DFT results

At the PBEsol level, BaMgSe2 (Pmmn) shows a static k value of 15.

According to PBEsol+DMFT, Heusler ZrPd2Al (Fm-3m) (+1% biaxial strain in the (001) plane) has a highest long-lived on-site d-electron moment in the paramagnetic (PM) phase of 0.004 μ_B, an instantaneous d-shell moment (maximum over sites) of 0.776 μ_B and a m*/m_band of 1.015.

According to LDA, HfNbRu2N4 (P3m1) has a density of electronic states g(E) within roughly 0.2 eV on either side of the Fermi level of 0.380 states/eV per atom.

At the OFR2 level, trigonal CaSbAsO6 (P312) shows an average volume per atom of 12 Å^3/atom.

According to PBEsol, rhombohedral NaRhSe2 (R-3m) has a lowest zone-center optical phonon frequency (negative if imaginary) of 113.0 1/cm.

According to PBEsol, tetragonal ZnIn2GeN4 (I-42m) (remark: doubtful) has a c-axis phonon thermal conductivity κph at T = 300 K of 39.87 W m⁻¹ K⁻¹.

According to MACE-MPA-0+D3(BJ) (machine-learned potential), monoclinic C2BiO3 (C2/m) (remark: without LO-TO splitting) has a highest Γ-point phonon frequency of 1750 1/cm.

According to PET-OMat-S (machine-learned potential), SrHfP2O8 (P-3m1) has an average volume per atom of 14 Å^3/atom.

At the TASK level, trigonal Re3S3Se2Te (P3m1) shows a calculated VBM–CBM gap of 0.0 eV.

According to r²SCAN0, SrZrN2 (R-3m) (+3.6% biaxial strain in the (0001) plane) has a calculated VBM–CBM gap of 2.2 eV.

According to PBEsol, monoclinic ordered Hf0.75Zr1.25S (Cm) has a density of electronic states g(E) within roughly 0.4 eV on either side of the Fermi level of 0.476 states/eV per atom, a VRH shear modulus G of 53.10 GPa, a polycrystalline Young's modulus (Hill) of 140.8 GPa, a highest Γ-point phonon frequency of the simulation cell of 380.7 1/cm, a ΔH_mix relative to Zr2S (P-3m1) and Hf2S (P-3m1) of 1.024 meV atom⁻¹ and a ν (Hill average) of 0.325.

According to optB86b-vdW, tetragonal Zn6SeTe5 (P-4m2) has a me* of 0.09 mₑ.

At the HISS level, NaLiS2 (P-6m2) shows a lowest zone-center optical phonon frequency (negative if imaginary) of 104.0 1/cm.

According to r²SCAN+D3(BJ), trigonal TaWS3Te (P3m1) (uniaxial strain ε = +1% along [1-100]) (remark: without LO-TO splitting) has a highest Γ-point phonon frequency of 398 1/cm.

At the LDA level, rhombohedral PbB2SiO6 (R-3) (remark: doubtful) shows a hole eff. mass (directional harmonic avg.) of 1.482 mₑ.

At the r2SCAN level, RbAuSeS (Pmc21) shows a static k value of 9.

Measurements on WSi2 (hexagonal, P6222) find a band gap of 0.4 eV (film, from temperature dependence of resistivity, resistivity versus temperature). According to evGW@r²SCAN, hexagonal WSi2 (remark: doubtful: the gap is so narrow that the bands may be crossed or inverted) has a calculated VBM–CBM gap of 0.1 eV.

According to PET-OMat-S (machine-learned potential), tetragonal ScTiPt2 (P4/mmm) (remark: doubtful: the cell is unstable against strain in DFT) has a bulk elastic modulus of 142 GPa.

According to HISS, monoclinic ZrTi2N (C2/m) has a density of electronic states g(E) within roughly 0.4 eV on either side of the Fermi level of 0.339 states/eV per atom.

According to PBEsol+D3, tetragonal ZnBeSi2As4 (I-4) (remark: doubtful) has a me* of 0.30 mₑ.

According to LDA, Pb3SnSe4 (R-3m) (-3% biaxial strain in the (0001) plane) (remark: without LO-TO splitting) has a highest Γ-point phonon frequency of 167 1/cm.

According to PBEsol, MnAu2 (I4/mmm) (remark: without LO-TO splitting) has a highest Γ-point phonon frequency of 190 1/cm.

According to PET-OMAD-S (machine-learned potential), trigonal IrPt2Al2 (P-3m1) has a bulk elastic modulus of 193 GPa.

According to PBEsol, monoclinic MgPb2SnS4 (C2/m) has a formation energy from the elements of -0.7 eV/atom.

At the HLE17 level, K2InGaS4 (I-4) shows a calculated VBM–CBM gap of 2.9 eV.

At the WC level, trigonal ordered Cd0.75Hg0.25S0.5Te0.5 (P3m1) shows a calculated VBM–CBM gap of 0.0 eV.

At the r2SCAN level, HfSnSe4 (C2/m) (on the lattice of HfSnS4) shows a density of electronic states g(E) within roughly 0.2 eV on either side of the Fermi level of 0.145 states/eV per atom.

At the r2SCAN level, NbMo2W (Ama2) shows a ρ of 11.79 g/cc, a mean nearest-neighbour distance of 2.612 Å, a unit cell dimension a of 5.096 Å, a b of 7.197 Å, a lattice constant c of 7.197 Å and an average bond length from Nb to its 14 closest atoms of 2.959 Å.

According to PBEsol, tetragonal Ca8Cd3Ag (P422) (remark: without LO-TO splitting) has a highest Γ-point phonon frequency of 164 1/cm.

At the LDA level, InAl3P2Sb2 (P-4m2) shows a transverse wave speed cT in a polycrystalline solid of 2.897 km/s and a θD from elastic constants of 326.5 K.

At the PBEsol level, orthorhombic ZrNbNiSi3 (Amm2) shows a bulk elastic modulus of 151 GPa.

According to revPBE0, MgZn2In2Se6 (P1) has a calculated VBM–CBM gap of 2.7 eV.